First-principles data

crystal & symmetry & theory & result \\
\hline
rhombohedral thallium magnesium manganese oxide TlMg$_{4}$Mn$_{6}$O$_{15}$ & R32, rhombohedral & r2SCAN+U & magnetization 0.86 T \\
monoclinic lithium cerium tin bromide LiCeSn$_{2}$Br$_{8}$ & P2/m, monoclinic & r2SCAN+U & magnetization 0.028 T \\
monoclinic gadolinium aluminum americium oxide Gd$_{3}$Al$_{4}$AmO$_{12}$ & Pm, monoclinic & DFT-r2SCAN & magnetization 0.056 T \\
orthorhombic BiCu$_{3}$O$_{2}$(SeO$_{3}$)$_{2}$Br & Pmmn, orthorhombic & r2SCAN+U+rVV10 & magnetization 0.16 T \\
orthorhombic intermetallic Ni$_{14}$RuIr & Amm2, orthorhombic & DFT-r2SCAN & magnetization 0.74 T; spin polarisation P(E$_{F}$) -64 % \\
cubic intermetallic MnCo$_{7}$ & Fm-3m, cubic & DFT-r2SCAN & magnetization 2.07 T; spin polarisation P(E$_{F}$) -57 % \\
Rb2Co(H2P2O7)2·2H2O & P-1 & r2SCAN+U & magnetization 0.094 T \\
tetragonal copper iron chromium telluride CuFeCrTe$_{4}$ & P4$_{1}$22, tetragonal & DFT-r2SCAN & magnetization 0.28 T; spin polarisation P(E$_{F}$) 43 % \\
orthorhombic intermetallic Co$_{5}$In & Cmmm, orthorhombic & DFT-r2SCAN & magnetization 1.45 T; spin polarisation P(E$_{F}$) -68 % \\
rhombohedral potassium indium plutonium bromide KIn$_{2}$PuBr$_{6}$ & R3, rhombohedral & r2SCAN+U & magnetization 0.15 T \\
pyrite-type cobalt ditelluride & - & DFT-r2SCAN & magnetization 0.18 T; spin polarisation P(E$_{F}$) 86 % \\
cubic potassium lithium europium chloride K$_{2}$LiEuCl$_{6}$ & Fm-3m, cubic & r2SCAN+rVV10 & magnetization 0.26 T \\
orthorhombic Li$_{2}$RuTeO$_{6}$ & Pnn2, orthorhombic & DFT-r2SCAN & magnetization 0.22 T \\
monoclinic cesium iron vanadium selenide CsFeVSe$_{3}$ & P2$_{1}$/m, monoclinic & DFT-r2SCAN & magnetization 0.15 T; spin polarisation P(E$_{F}$) -77 % \\
monoclinic titanium niobium telluride TiNb$_{2}$Te$_{4}$ & C2/m, monoclinic & DFT-r2SCAN & magnetization 0.088 T; spin polarisation P(E$_{F}$) 42 % \\
orthorhombic intermetallic Fe$_{3}$Pd$_{2}$Pt & Cmmm, orthorhombic & DFT-r2SCAN & magnetization 1.50 T; spin polarisation P(E$_{F}$) -60 % \\